Simulation summary

* amorphous InGaZnO_x (In/Ga/Zn molar ratio 3/1/1), Zn atom (bonded to 4 O and 1 H; to 4 O without the defect; 1.99 Å from the defect) at an O vacancy with one H 2.2 Å away (charge -1; as H on metal; the missing O was bonded to 4 In; the metals nearest to the vacant site are In at 1.8 Å, In at 2.0 Å, In at 2.4 Å, In at 2.6 Å and In at 3.7 Å): r²SCAN (remark: not checked against measurements; a learned potential made the glass; it may ionize in a larger cell; metals trap two of the electrons, and in HSE06 such forms are almost never as stable as charge +1; without the cell's charged background, about 0.2 eV higher per unit of positive charge; with the core hole its sign may differ) initial-state Zn 1s core-level shift (CLS) from the mean Zn binding energy in the defect-free film 0.01 eV, ΔE_B(Zn 1s, initial state) with respect to the same site in the defect-free cell -0.06 eV
* H interstitial near where Si3N4 meets the (1-100) face of GaN, 0.8 Å into the amorphous Si3N4 from interface 2, bonded to 1 N at charge +1, bonded to 1 Ga + 1 Si at charge -1: HSE (remark: one site in one model; a metastable level; this method missed its lab check; includes rebonding) E_T,vert(0→-1) − E_V(GaN) 3.47 eV, structural relaxation energy after vertical charging, q = 0 to q = -1 1.77 eV, ΔQ = (Σ m_i ΔR_i²)^½ between charge states 0 and -1 8.5 amu^½ Å
* HCOO adsorbed on Ru(10-15) precovered with 1.8 (Cp) per nm², 1.69 nm² cell: rev-vdW-DF2 (remark: this method missed its lab check on clean surfaces; the clean surface's cell may differ in width) change in adsorption energy relative to the clean surface (positive = weaker binding) -0.16 eV
* Ni3Si (Pm-3m), Ir migration by the vacancy mechanism, on Ni's site, paired with a vacancy of Ni: optB86b-vdW on r2SCAN geometries (remark: not checked against measurements; activation energies built on it missed their lab check) activation energy for migration in three dimensions 1.22 eV, energy of the highest solute–vacancy exchange transition state above the lowest-energy solute–vacancy pair 1.22 eV
* Bi solute atom in the Σ7 (321)/[-111] symmetric tilt GB in face-centred cubic Cu, substituting on the most open Cu site, one solute atom per 0.96 nm²: r²SCAN (remark: this method missed its lab check) dopant or impurity segregation energy, bulk Cu substitutional site as zero (negative if trapped) -1.23 eV
* surface-fluorinated (-111)-oriented monoclinic HfO2 (fluorine areal density 18.3 nm⁻²), O atom (bonded to C; one of 5 alike) of intact adsorbed dicobalt hexacarbonyl tert-butylacetylene, coverage 0.76 per nm²: r2SCAN+rVV10 (remark: the surface is metastable, as it has a lower form; a bond of the surface opens) O–C bond length 1.14 Å, height z (z = 0 at the top heavy atom of the adsorbate-free surface) 1.6 Å
* oxidation of the Al–Sb bond in the AlSb cluster model Al(OH)2(H2O)-SbH2 by H2O2 in aqueous solution, 3 further explicit waters, etchant at 1 mol/L, an alternative to the lowest path found, multistep oxidation: ωB97M-V/SMD//B3LYP-D4 (remark: this method missed its lab check; the metal has fewer neighbors than in many solids, so may react far more easily than its film; the metal may hold too few waters; ωB97M-V's barriers on metals are below measured ones) largest free energy barrier at 25 °C measured from the reactants or any preceding minimum 52.0 kJ mol⁻¹
* monoclinic (P21/c) HfO2 with La on 12.5% of the cation sites and compensating vacancies on 3.12% of the O sites, with the dopants filling adjacent cation planes in turn, normal to the polar phase's b axis, stress-free, Hf28La4O62 cell: LDA (remark: not checked against measurements) shortest lattice parameter of the pseudocubic cell 5.129 Å, middle pseudocubic lattice parameter 5.168 Å, long-axis lattice parameter of the pseudocubic cell 5.253 Å
* TiO2/ZrO2 superlattice (rutile phase, (100) stacking), 7 and 1 cation planes in turn, stress-free, space group P2/m, the ideal rutile cell's axes: LDA (remark: the same calculation in PBEsol on the r2SCAN+rVV10 structure missed its lab check; the rutile cell can't hold a distortion that may lower it) high-frequency dielectric constant along a 7.15, b-axis optical permittivity 7.20, high-frequency dielectric constant along c 8.40
* amorphous In-Ga mixed oxide with a molar In-to-Ga ratio of 3:1, O atom (bonded to 4 In; 2.83 Å from the defect) at an O vacancy (charge 0; the missing O was bonded to 2 In and 2 Ga; nearest metals Ga at 1.5 Å, Ga at 1.7 Å, In at 2.5 Å, In at 2.7 Å and In at 3.6 Å): r²SCAN (remark: such values missed their lab check; a learned potential made the glass) ¹⁷O quadrupole coupling constant (C_Q) 1.56 MHz, asymmetry parameter of the nuclear quadrupole interaction 0.21
* suspended 4-cation-layer-thick TiO2 membrane cut parallel to the (101) plane of anatase (I41/amd), 2×1 cell, with 1 × (O replaced by 2 Cl) on each face per 39 Å² cell: r2SCAN+rVV10 (remark: not checked against measurements) average bond length d_avg of surface O coordinated to 3 metal atoms 1.96 Å, average Bader charge on surface O atoms bonded to 3 cations -1.18 e
* hydrogenated a-SiC containing 42 atom % H (Si40C44H60 supercell), reaction Si-CH3 + HBr → Si-Br + CH4 of one molecule with one Si-CH3 bond, at one 1.89 Å bond picked for a low product, with the attacked Si bonded to 4 C, and the leaving C to 3 H and 1 Si at angles of 104°, 109° and 122° to the bond, at the transition state: r2SCAN+rVV10 (remark: the glass is a bond-switching model; the highest of 2 saddles; a higher saddle may lie on the way) partial-Hessian imaginary frequency (remaining host atoms fixed) 605 cm^-1, Si(attacked)–C(leaving) distance 2.12 Å, Si–Br distance (attacked atom to the molecule's Br) 3.81 Å, separation of the migrating hydrogen from the molecule-derived bromine 1.83 Å, r(leaving C···transferred H) 1.28 Å
* HfZrO4 (Pc), Sb on Hf's site, polar orthorhombic phase, Hf and Zr in alternate (001) planes, charge 0, spin 1/2, about C1 symmetry, nucleus: O with 1 Hf at 2.06 Å, 1 Sb at 2.08 Å and 1 Zr at 2.19 Å, 2.08 Å from the atom with the most spin: HSE (remark: this charge is never the stable one) ¹⁷O A_iso -38.7 MHz, uniaxial hyperfine constant b of the oxygen-17 nucleus (A∥ = a + 2b) -11.1 MHz, ¹⁷O NQCC -3.70 MHz, nuclear quadrupole coupling asymmetry η 0.88, local spin population from Voronoi analysis 0.067 electrons, s-orbital spin population in the atom's PAW sphere 0.005 electrons
* Si2CN4 (Aea2), Nb on Si's site: DD-RSH-CAM (remark: a further charge may be stable; this method missed its lab check) highest stable charge q 1 e
* sublimation Zn3(C5H12N3)3(Et)3(s) → Zn3(C5H12N3)3(Et)3(g) (C5H12N3 has SMILES CN(C)C(=[N-])N(C)C), molecular crystal, space group P-1, 2 formula units per primitive cell: r2SCAN+rVV10//rev-vdW-DF2 (remark: the same calculation in rev-vdW-DF2 missed its lab check on differences between like compounds) static sublimation energy without vibrational contributions 181.6 kJ mol⁻¹, estimated sublimation enthalpy ΔH_sub at 298 K (static ΔE_sub − 2RT) 176.6 kJ mol⁻¹
* CH3CH(CH3)NCCH2 on the Al/Cu-terminated η2-CuAl(001) surface, with a the longest and b the shortest cell axis: r2SCAN+rVV10//rev-vdW-DF2 (remark: the same calculation in rev-vdW-DF2 missed its lab check on binding energies) adsorption Gibbs free energy ΔG_ads(T, p) at T = 200 °C and p = 10 Pa, harmonic approximation -1.28 eV, adsorption Gibbs free energy ΔG_ads(T, p) at T = 300 °C and p = 10 Pa, harmonic approximation -0.97 eV, adsorption Gibbs free energy ΔG_ads(T, p) at T = 400 °C and p = 10 Pa, harmonic approximation -0.66 eV